First-principles data

B3AlN2As2 [P3m1]
functional: PBEsol
density of states within about 0.2 eV of the Fermi level: 0.038 states/eV per atom

FeSi [F-43m]
functional: PBE
density of states within about 0.2 eV of the Fermi level: 1.511 states/eV per atom
mean Fermi velocity: 2.020 10⁵ m/s
spin polarisation near the Fermi level: -70.39 %
largest spin moment on one atom: 1.115 μB

ordered PdNiGe₀.₅Si₁.₅ [Pm], uniaxially strained by +0.75% along [001]
functional: PBE
density of states within about 0.2 eV of the Fermi level: 0.342 states/eV per atom
energy relative to the unstrained cell: 0.309 meV/atom
uniaxial stress, positive in tension: 0.871 GPa

WRuO₄ [Cmmm], (001) biaxial strain, ε = +1.2%
functional: PBEsol
density of states within about 0.2 eV of the Fermi level: 0.461 states/eV per atom

EuSiN₂ [P3m1]
functional: PBEsol
remark: doubtful
density of states within about 0.2 eV of the Fermi level: 0.344 states/eV per atom
spin polarisation near the Fermi level: 80.30 %

B2 TiRu [Pm3̄m]
functional: r2SCAN
density of states within about 0.2 eV of the Fermi level: 0.241 states/eV per atom

MoFe₂B₄ [Immm]
functional: PBEsol
density of states within about 0.2 eV of the Fermi level: 0.537 states/eV per atom
spin polarisation near the Fermi level: -62.44 %
largest spin moment on one atom: 0.717 μB

TiMoSe₄ [P6̄m2], uniaxially strained by -1% along [0001]
functional: GFN1-xTB (tight binding)
remark: doubtful: it relaxed to a cell whose proportions differ from the given one's by over 8%
density of states within about 0.2 eV of the Fermi level: 0.309 states/eV per atom
energy relative to the unstrained cell: 0.770 meV/atom
uniaxial stress, positive in tension: -0.873 GPa

TaW₂S₅Se, ultrathin sheet
functional: PW91
density of states within about 0.2 eV of the Fermi level: 0.359 states/eV per atom

WVS₄ [P6̄m2], (0001) biaxial strain, ε = -3%
functional: PBE+D3(BJ)
density of states within about 0.2 eV of the Fermi level: 0.373 states/eV per atom
spin polarisation near the Fermi level: -16.56 %
largest spin moment on one atom: 0.505 μB
energy relative to the unstrained cell: 27.06 meV/atom
mean in-plane stress, positive in tension: -8.732 GPa

ordered CdS₀.₅Se₀.₅ [R3̄m]
functional: optB88-vdW
remark: doubtful
density of states within about 0.2 eV of the Fermi level: 0.120 states/eV per atom

rhombohedral Sb
functional: LDA
remark: doubtful
density of states within about 0.2 eV of the Fermi level: 0.063 states/eV per atom